{"formula": "monoclinic HfO2(-111) chlorinated to 2.3 Cl/nm² at terminal sites and 6.9 Cl/nm² at bridging sites", "case": "reaction Mo(CO)6 → Mo(CO)5* + CO, 1.31 nm² cell, gas at 10 Pa", "xc": "transition-state theory on HSE06-D3(BJ)//r2SCAN+rVV10", "remark": "r2SCAN+rVV10 missed its lab check on sticking probabilities; includes the strain of a crowded layer", "Arrhenius activation energy of the surface reaction starting from the adsorbed state at 250 °C [eV]": 1.40, "log10 of the surface reaction rate constant relative to the adsorbed state, k in s⁻¹, T = 250 °C": 0.5, "log10 k_r (reverse reaction, k_r in s⁻¹) at 250 °C": 6.8, "log10 of the reactive uptake coefficient at 250 °C": -11.4}
{"formula": "bare Ru(0001) slab", "case": "reaction SiH2(NEt2)2 → SiH(NEt2)2* + H* (SiH2(NEt2)2 = bis(diethylamino)silane) at a full inhibitor layer of butanethiol (bound by BuSH → C4H9S* + ½ H2; 5.7 per nm²), less one molecule per cell,, 1.57 nm² cell", "xc": "r2SCAN+rVV10", "remark": "not checked against measurements; an unconfirmed saddle", "transition-state energy relative to the separated reactants [eV]": 0.28, "energy barrier with respect to the adsorbed state [eV]": 0.91}
{"formula": "bare Cu(110)", "case": "reaction C4H9S* → C4H8 + SH* at a full inhibitor layer of butanethiol (bound by BuSH → C4H9S* + ½ H2; 5.6 per nm²), 1.08 nm² cell", "xc": "optB88-vdW//r2SCAN+rVV10", "remark": "r2SCAN+rVV10 missed its lab check on layers' densities and losses; a surface atom is also pulled from its site; other bonds change too", "reaction energy with products adsorbed [eV]": 0.95, "overall reaction energy to the desorbed, non-interacting products [eV]": 1.66, "energy required to desorb the gaseous product [eV]": 0.71}
{"formula": "bare W(110) slab", "case": "reaction Hf(MeCp)2Me(OMe) → C14H19HfO* + H* (by C-H scission; Hf(MeCp)2Me(OMe) = methoxo(methyl)bis(methylcyclopentadienyl)hafnium) at a full inhibitor layer of butanethiol (bound by BuSH → C4H9S* + ½ H2; 6.1 per nm²), 1.48 nm² cell", "xc": "rev-vdW-DF2//r2SCAN+rVV10", "remark": "not checked against measurements; from a constrained structure, not a true saddle", "transition-state energy relative to the separated reactants [eV]": 7.38, "energy barrier with respect to the adsorbed state [eV]": 7.88, "change in transition-state energy due to the inhibitor (inhibited − uninhibited, most favorable site on each) [eV]": 9.78}